{"compound": "gas-phase reaction Mo(NMe2)6 → MoH(NMe2)5 + MeN=CH2", "method": "transition-state theory on r2SCAN-D4//ωB97M-V", "remark": "not checked against measurements", "log10 of the first-order rate coefficient at the high-pressure limit, in s⁻¹, at 200 °C": -12.9, "log10 of the first-order rate coefficient at the high-pressure limit, in s⁻¹, at 300 °C": -8.3, "log10 of the first-order rate coefficient at the high-pressure limit, in s⁻¹, at 400 °C": -5.1}
{"compound": "the gas-phase reaction Ga(NEtMe)3 → GaH(NEtMe)2 + MeN=CHMe", "method": "transition-state theory on ωB97M-V//PBE0-D3(BJ)", "remark": "not checked against measurements", "log10 of the first-order rate coefficient at the high-pressure limit, in s⁻¹, at 200 °C": -5.3, "log10 of the first-order rate coefficient at the high-pressure limit, in s⁻¹, at 300 °C": -2.1, "log10 of the first-order rate coefficient at the high-pressure limit, in s⁻¹, at 400 °C": 0.1}
{"compound": "the gas-phase reaction GaCl2(NiPr2) → GaHCl2 + iPrN=CMe2", "method": "transition-state theory on ωB97M(2)//PBE0-D3(BJ)", "remark": "not checked against measurements", "log10 of the first-order rate coefficient at the high-pressure limit, in s⁻¹, at 200 °C": -3.6, "log10 of the first-order rate coefficient at the high-pressure limit, in s⁻¹, at 300 °C": -0.6, "log10 of the first-order rate coefficient at the high-pressure limit, in s⁻¹, at 400 °C": 1.5}
{"compound": "gas-phase reaction BH2(NEt2) → BH3 + EtN=CHMe", "method": "transition-state theory on ωB97M(2)//PBE0-D3(BJ)", "remark": "not checked against measurements; the saddle lies below the separated products", "log10 of the first-order rate coefficient at the high-pressure limit, in s⁻¹, at 200 °C": -10.2, "log10 of the first-order rate coefficient at the high-pressure limit, in s⁻¹, at 300 °C": -6.0, "log10 of the first-order rate coefficient at the high-pressure limit, in s⁻¹, at 400 °C": -3.1}
{"compound": "the gas-phase reaction SnMe3(NHiPr) → SnHMe3 + HN=CMe2", "method": "transition-state theory on PBE0-D3(BJ)", "remark": "not checked against measurements", "log10 of the first-order rate coefficient at the high-pressure limit, in s⁻¹, at 200 °C": -12.3, "log10 of the first-order rate coefficient at the high-pressure limit, in s⁻¹, at 300 °C": -7.8, "log10 of the first-order rate coefficient at the high-pressure limit, in s⁻¹, at 400 °C": -4.6}
{"compound": "gas-phase reaction Al(iBu)Cl2 → AlHCl2 + Me2C=CH2", "method": "transition-state theory on ωB97M(2)//PBE0-D3(BJ)", "remark": "not checked against measurements", "log10 of the first-order rate coefficient at the high-pressure limit, in s⁻¹, at 200 °C": -1.7, "log10 of the first-order rate coefficient at the high-pressure limit, in s⁻¹, at 300 °C": 0.8, "log10 of the first-order rate coefficient at the high-pressure limit, in s⁻¹, at 400 °C": 2.5}
{"compound": "gas-phase reaction NbEt5 → NbHEt4 + C2H4", "method": "transition-state theory on PBE0-D3(BJ)//ωB97M-V", "remark": "not checked against measurements", "log10 of the first-order rate coefficient at the high-pressure limit, in s⁻¹, at 200 °C": -0.2, "log10 of the first-order rate coefficient at the high-pressure limit, in s⁻¹, at 300 °C": 2.0, "log10 of the first-order rate coefficient at the high-pressure limit, in s⁻¹, at 400 °C": 3.6}
{"compound": "gas-phase reaction AlCl2(NHiPr) → AlHCl2 + HN=CMe2", "method": "transition-state theory on ωB97M(2)//PBE0-D3(BJ)", "remark": "not checked against measurements; the saddle lies below the separated products", "log10 of the first-order rate coefficient at the high-pressure limit, in s⁻¹, at 200 °C": -2.0, "log10 of the first-order rate coefficient at the high-pressure limit, in s⁻¹, at 300 °C": 0.7, "log10 of the first-order rate coefficient at the high-pressure limit, in s⁻¹, at 400 °C": 2.6}
{"compound": "gas-phase reaction SnMe3(NMe2) → SnHMe3 + MeN=CH2", "method": "transition-state theory on CCSD(T)//PBE0-D3(BJ)", "remark": "not checked against measurements", "log10 of the first-order rate coefficient at the high-pressure limit, in s⁻¹, at 200 °C": -15.6, "log10 of the first-order rate coefficient at the high-pressure limit, in s⁻¹, at 300 °C": -10.5, "log10 of the first-order rate coefficient at the high-pressure limit, in s⁻¹, at 400 °C": -6.9}
{"compound": "gas-phase reaction MoO(OiPr)4 → MoO(OH)(OiPr)3 + propene", "method": "transition-state theory on r2SCAN-D4//PBE0-D3(BJ)", "remark": "not checked against measurements", "log10 of the first-order rate coefficient at the high-pressure limit, in s⁻¹, at 200 °C": -9.1, "log10 of the first-order rate coefficient at the high-pressure limit, in s⁻¹, at 300 °C": -5.0, "log10 of the first-order rate coefficient at the high-pressure limit, in s⁻¹, at 400 °C": -2.2}
{"compound": "the gas-phase reaction AsH2(vinyl) → AsH3 + C2H2", "method": "transition-state theory on CCSD(T)//PBE0-D3(BJ)", "remark": "not checked against measurements", "log10 of the first-order rate coefficient at the high-pressure limit, in s⁻¹, at 200 °C": -27.6, "log10 of the first-order rate coefficient at the high-pressure limit, in s⁻¹, at 300 °C": -20.5, "log10 of the first-order rate coefficient at the high-pressure limit, in s⁻¹, at 400 °C": -15.4}
{"compound": "the gas-phase reaction InH2(OMe) → InH3 + HCHO", "method": "transition-state theory on CCSD(T)//PBE0-D3(BJ)", "remark": "not checked against measurements", "log10 of the first-order rate coefficient at the high-pressure limit, in s⁻¹, at 200 °C": -1.2, "log10 of the first-order rate coefficient at the high-pressure limit, in s⁻¹, at 300 °C": 1.3, "log10 of the first-order rate coefficient at the high-pressure limit, in s⁻¹, at 400 °C": 3.1}
{"compound": "gas-phase reaction HfCl3(NEtMe) → HfHCl3 + MeN=CHMe", "method": "transition-state theory on CCSD(T)//PBE0-D3(BJ)", "remark": "not checked against measurements; the saddle lies below the separated products", "log10 of the first-order rate coefficient at the high-pressure limit, in s⁻¹, at 200 °C": -7.1, "log10 of the first-order rate coefficient at the high-pressure limit, in s⁻¹, at 300 °C": -3.6, "log10 of the first-order rate coefficient at the high-pressure limit, in s⁻¹, at 400 °C": -1.1}
{"compound": "the gas-phase reaction Pb(NEt2)2 → PbH(NEt2) + EtN=CHMe", "method": "transition-state theory on PBE0-D3(BJ)", "remark": "not checked against measurements", "log10 of the first-order rate coefficient at the high-pressure limit, in s⁻¹, at 200 °C": 0.9, "log10 of the first-order rate coefficient at the high-pressure limit, in s⁻¹, at 300 °C": 3.1, "log10 of the first-order rate coefficient at the high-pressure limit, in s⁻¹, at 400 °C": 4.7}
{"compound": "gas-phase reaction SiH3(OtBu) → SiH3(OH) + Me2C=CH2", "method": "transition-state theory on ωB97M(2)//PBE0-D3(BJ)", "remark": "not checked against measurements", "log10 of the first-order rate coefficient at the high-pressure limit, in s⁻¹, at 200 °C": -12.4, "log10 of the first-order rate coefficient at the high-pressure limit, in s⁻¹, at 300 °C": -7.8, "log10 of the first-order rate coefficient at the high-pressure limit, in s⁻¹, at 400 °C": -4.6}
{"compound": "the gas-phase reaction SiH3(nBu) → SiH4 + C4H8", "system": "C4H8: 1-butene", "method": "transition-state theory on ωB97M-V//PBE0-D3(BJ)", "remark": "not checked against measurements", "log10 of the first-order rate coefficient at the high-pressure limit, in s⁻¹, at 200 °C": -21.7, "log10 of the first-order rate coefficient at the high-pressure limit, in s⁻¹, at 300 °C": -15.6, "log10 of the first-order rate coefficient at the high-pressure limit, in s⁻¹, at 400 °C": -11.3}